Calculated properties

Calculations on the conversion of adsorbed CHCHCHC and adsorbed oxygen into adsorbed CCHCHC and adsorbed OH on Ru(0001) with RPBE//rev-vdW-DF2 (remark: not checked against measurements) yield a reaction energy (each species adsorbed separately) of 0.44 eV.
Calculations on an extra K atom in amorphous LaAlO3 (charge +1, mean over cells) with PBEsol on r2SCAN geometries (remark: not checked against measurements; a learned potential made the glass) yield a barrier to migrate 10 Å from its lowest site of 2.66 eV.
With RPBE ΔSCF on r2SCAN+rVV10 geometries, we obtain for a surface Co atom (bonded to H and 9 Co; level with the adsorbate-free surface's top heavy atom; one of 2 alike) beside reacted SiHMe3 (split into C3H9Si (on Co) and H (on Co)) on bare Co(0001) (coverage 1.19 per nm²) (remark: its lab check passed, but had no case like this; other products may be lower; about the mean of a spin-split line) a core-level Co 2p3/2 binding-energy shift (relative to the substrate's own line) of -0.14 eV.
With DD-PBE0 on HSE06 geometries, we obtain for the point defect P(O) in InGaZnO4 (IGZO) (space group P2/m) (Ga and Zn ordered in rows, charge 0, spin 1/2, on the O site with 2 Ga and 2 Zn at a mean 2.03 Å, about Cs symmetry, nucleus: Ga with 3 O at 1.84 to 1.90 Å and 1 P at 2.21 Å, 2.21 Å from the atom with the most spin, mean of 2 alike) (remark: this charge is never the stable one) a quadrupole coupling eQVzz/h of ⁶⁹Ga of 21.9 MHz and a net spin on the atom (in its Voronoi cell) of 0.001 electrons.
Calculations on the etch step (*O)3Zr(OH) + HCl(g) → (*O)3ZrCl + H2O(g) (HCl replacing OH; Zr in place of the reacting Si atom) on SiO2(101) surface in the α-cristobalite phase with a silanol number of 4.9 OH/nm² (single silanols) (1.63 nm² surface cell) with HSE06-D3(BJ)//r2SCAN+rVV10 with a ωB97M-V cluster correction (remark: not checked against measurements; a lower adsorbed state, with the proton already passed, may exist) yield an adsorption energy before reaction (negative if bound) of -0.36 eV.
Calculations on the etch step (*N)3SiF + H2O(g) → (*N)2SiF(OH) + *NH (H2O breaking the Si-N back bond) on amorphous Si3N4 with 4.3 NH2 and 4.3 NH per nm² (initial bond lengths at one Si site: Si–F 1.59 Å, Si–N 1.73, 1.76, 1.78 Å, cell area 1.16 nm²) with r2SCAN+rVV10 (remark: its edge-sharing tetrahedra may be unusually reactive; one patch of a glass that a learned potential made; one site of one small amorphous model; the surface is metastable, as it has a lower form) yield a zero-point correction to the reaction energy (from the separated reactants to the product) of 0.12 eV.
With r2SCAN+rVV10//rev-vdW-DF2, we obtain for adsorbed MoF on Mo(110) (remark: the same calculation in rev-vdW-DF2 missed its lab check) a formation energy (against Mo(s), HF(g) and H2(g)) of -0.41 eV.
With r2SCAN, we obtain for a free-standing (100) slab, 0.33 nm thick, of TiSi (titanium monosilicide) (space group Pnma) (4 atomic layers thick, Ti surface and Si subsurface layers on each side, 0.86 Å apart before relaxation) a relaxed interlayer spacing (layers 1 and 2 from the top) of 0.365 Å, a relaxed interlayer spacing (layers 2 and 3 from the top) of 0.975 Å and a relaxed interlayer spacing (layers 3 and 4 from the top) of 0.365 Å.
With r2SCAN, we obtain for wz-GaN:Mg,Zr with 16.7% Mg and 16.7% Zr as percentages of all cation sites ((0001) thin film under -2% biaxial strain, one quasirandom Ga32Mg8Zr8N48 supercell) (remark: not checked against measurements) a lattice constant a of 3.227 Å and a lattice constant c of 5.313 Å.
With RPBE//rev-vdW-DF2, we obtain for the reaction MoBr* → Mo* + Br* on Si-terminated tetragonal MoSi2(112) precovered with 7.3 Si per nm² (1.24 nm² cell) (remark: the search may have missed a lower arrangement of the layer; only an estimate, as no saddle converged) an activation barrier from the adsorbed reactant of 0.43 eV and an energy of the transition state less that on the clean surface, both relative to the gas of -0.24 eV.
With r2SCAN with HSE06 band edges, we obtain for the point defect Zn(i) in hexagonal lanthana (remark: a lower state may be missing; such peaks were too low in GaN) an emission peak if radiative (hole capture at charge 0) of 2.09 eV.
Calculations on the reaction Al(N(CH3)2)2(Cp)* → Al(N(CH3)2)2* + (Cp)* on Al/Sc-terminated Al3Sc(111) with RPBE//rev-vdW-DF2 yield an activation barrier from the adsorbed reactant of 0.09 eV and an energy of the transition state relative to the gas-phase reactant of -0.05 eV.
With r2SCAN+rVV10, we obtain for wurtzite AlN containing 33.3 at.% gadolinium relative to total cations (σ = 0, single SQS configuration, Al32Gd16N48) a longitudinal sound speed along c at open circuit of 6.94 km/s.
Calculations on an inhibitor layer of FC6H4NH2 (bound by FC6H4NH2 → C6H5NF* + ½ H2) on clean (111) surface of copper (1.48 nm² supercell) with RPBE//r2SCAN+rVV10 (remark: r2SCAN+rVV10 missed its lab check on layers' densities and losses; the full layer is unfavourable at 200 °C and 100 Pa) yield a reaction energy per added molecule (from 4.7 to 5.4 per nm²) of 2.85 eV and a reaction energy per added molecule (from 5.4 to 6.1 per nm²) of 8.12 eV.
With r2SCAN+rVV10 + harmonic transition-state theory on rescaled rev-vdW-DF2 geometries and vibrations, we obtain for nitrogen diffusion from below toward the Rh(111) surface (most weakly bound atom of a 10.6 atoms/nm² N adlayer (6 per cell), the rest remaining adsorbed, from its most stable site at a depth of 2.15–4.3 Å to its most stable subsurface site within 2.15 Å of the surface) (remark: not checked against measurements; the slab may have a lower magnetic state) a log10 of the rate constant in s⁻¹ (200 °C) of 1.2, a log10 of the rate constant in s⁻¹ (300 °C) of 3.2 and a log10 of the rate constant in s⁻¹ (400 °C) of 4.6.
Calculations on the reaction ReO(NH2)⁺(g) → ReO(g) + NH2⁺(g) with ωB97M-V//ωB97X-D3(BJ) (remark: not checked against measurements; a ground state's spin is unsure; lacks the spin-orbit correction) yield a dissociation energy at 0 K of 7.32 eV.
Calculations on the gas-phase protolysis BBr3 + HCl → BBr2Cl + HBr with ωB97M-V//ωB97X-D3(BJ) (remark: this method missed its lab check on activation energies) yield an activation enthalpy at 298 K (from separated reactants, singlet path) of 83.0 kJ/mol.
With ωB97M-V/SMD//B3LYP-D4 with 12 explicit outer waters, we obtain for aqueous [RuF6]²⁻ (octahedral, triplet) a total intrinsic atomic orbital charge on the outer waters of -0.30 e.
With rev-vdW-DF2//r2SCAN+rVV10, we obtain for the etch step (*Si)2(*SiCl)GeCl + Cl(g) → Ge-Cl-Si, with the radical bridging the two atoms whose bond has parted (Cl• breaking the Ge-Si dimer bond, from the Ge side; Ge in place of the reacting Si atom) on Si(100)-(2×1), with one Cl on each dimer atom (1.18 nm² cell) (remark: not checked against measurements; without the halogen atom's spin-orbit coupling) an adsorption energy before reaction (negative if bound) of -0.47 eV.
With binary-encounter-Bethe (BEB) theory on Hartree-Fock orbitals with an ωB97M-V threshold, we obtain for gaseous YCl3(CO) (name: carbonyltrichloroyttrium) (remark: not checked against measurements; Hartree-Fock's electronic state may differ from DFT's) a total electron-impact ionization cross section at 12 eV of 0.0775 Å², a total electron-impact ionization cross section at 15 eV of 1.97 Å², a total electron-impact ionization cross section at 20 eV of 5.60 Å², a total electron-impact ionization cross section at 30 eV of 10.4 Å², a total electron-impact ionization cross section at 50 eV of 14.4 Å² and a total electron-impact ionization cross section at 70 eV of 15.3 Å².
Calculations on a 6-atom W cluster on monolayer WS2 (lowest form found, unreacted with the surface) with rev-vdW-DF2 (remark: the same calculation in r2SCAN+rVV10 missed its lab check; rests on an intact structure that is metastable against reacting with the surface) yield an energy to detach one atom as an isolated adatom of 5.72 eV and an energy to split into adsorbed clusters of 3 and 3 atoms of 7.27 eV.
Calculations on YIrSi (space group Pnma) (r2SCAN structure, axes b < a < c) with HSE06 yield a ballistic conductance per area (across the (001) plane) of 0.180 ×10¹⁵ S/m², a ballistic conductance per area (across the (100) plane) of 0.148 ×10¹⁵ S/m², a ballistic conductance per area (across the (010) plane) of 0.236 ×10¹⁵ S/m², a ballistic conductance per area (across the (110) plane) of 0.218 ×10¹⁵ S/m², a ballistic conductance per area (across the (101) plane) of 0.166 ×10¹⁵ S/m² and a ballistic conductance per area (across the (011) plane) of 0.238 ×10¹⁵ S/m².
With PBEsol, we obtain for rutile TiO2 with 2 Al for Ti and 2 Ta for Ti in 8 formula units (lowest arrangement found, stress-free, space group Imma, the ideal rutile cell's axes a ≤ b, single domain at 0 K and fixed strain) (remark: the same calculation in r2SCAN+rVV10 missed its lab check; undoped rutile TiO2 comes out much too soft) a lowest principal static permittivity of 33.5, a middle principal static permittivity of 62.6 and a highest principal static permittivity of 118.
Calculations on the reaction Si-O + HF → Si-F + H-O of one molecule with one Si-O bond in a-SiO2 with OH:Si = 1:6 (Si36O75H6 cell) (single typical site: bond length 1.62 Å, Si under attack with 4 O neighbors, departing O with 2 Si neighbors and a bond angle of 142°) with PBE0-D3(BJ) on r2SCAN+rVV10 geometries (remark: the same calculation in r2SCAN+rVV10 missed its lab check on reaction energies; the glass is a bond-switching model) yield a reaction energy (from the free gas and the empty glass, negative if favourable) of -0.07 eV.
Calculations on an O atom (bonded to 2 In and 1 Zn at 1.97 to 2.11 Å) in amorphous In-Ga-Zn oxide (In:Ga:Zn = 3:1:2) (defect-free, quenched sample 7) with r2SCAN with semicore states (remark: such values missed their lab check; a learned potential made the glass) yield a quadrupole coupling C_Q of ¹⁷O of 4.41 MHz.
With LAK, we obtain for the lanthanum ruthenium silicide LaRu3Si2 (space group P6/mmm) (r2SCAN-optimized geometry) a product ρλ of resistivity and mean free path (constant mean free path, along a) of 61.8 ×10⁻¹⁶ Ω m², a product ρλ of resistivity and mean free path (constant mean free path, along c) of 20.2 ×10⁻¹⁶ Ω m² and a product ρλ of resistivity and mean free path (constant mean free path, from the conductivity's mean over directions) of 36.6 ×10⁻¹⁶ Ω m².
Calculations on the point defect C(i) in zinc-blende boron phosphide (q = +1, 1 unpaired spin) with HSE06 (remark: from a small supercell, whose images affect the defect strongly) yield an on-site force constant of C (softest direction) of 5.7 eV/Å², an on-site force constant of C (intermediate direction) of 36.0 eV/Å² and an on-site force constant of C (stiffest direction) of 45.2 eV/Å².
Calculations on F on N's site next to interstitial H in wurtzite GaN (space group P63mc) (charge +1, C1 symmetry, local vibrational mode: the 2nd highest of 4) with PBEsol at r2SCAN's lattice yield a harmonic wavenumber (72-site cell, one k-point) of 958 cm-1.
Calculations on the dissociation of InCl3(OH2) into InCl2(OH2) and Cl in the gas phase with CCSD(T)//ωB97X-D3(BJ) (remark: not checked against measurements) yield a bond dissociation energy at 0 K of 3.87 eV.
Calculations on the gas-phase reaction AsMe2Ph → AsMe2 + Ph with PBE0-D3(BJ) yield a As-C distance to the leaving ligand in the reactant of 1.956 Å, a total Wiberg-Mayer bond order to the leaving ligand of 0.94, a relaxed force constant of the bond that breaks of 259 N/m, a Bader charge on the leaving ligand in the reactant of -0.34 e and an electronic dissociation energy to unrelaxed fragments of 329 kJ/mol.
Calculations on SiHOCH(CH2N(CH3)2)(CH3)* + H* formation from SiH2OCH(CH2N(CH3)2)(CH3)* on (111)-oriented, Ni/Si-terminated NiSi with harmonic transition-state theory on RPBE//rev-vdW-DF2 (remark: the barrier may be too low, as DFT didn't follow the whole path) yield a log10 of the forward rate constant in s⁻¹ (200 °C) of 11.1, a log10 of the forward rate constant in s⁻¹ (300 °C) of 11.5 and a log10 of the forward rate constant in s⁻¹ (400 °C) of 11.7.
Calculations on oxygen vacancy near the a-HfO2/a-InGa3Zn2O8 interface (4.0 Å deep in the a-InGa3Zn2O8 layer measured from interface 2, bonded to 1 Ga and 3 In) with TASK (remark: one site in one model; a metastable level in HSE06; the glass itself may hold the carrier; the defect moves or rebonds away from this site; includes a wider rearrangement of the stack; not converged with the cell's size; the same calculation in HSE06 missed its lab check) yield a transition level above valence band of amorphous InGa3Zn2O8 (+1/0) of 1.94 eV.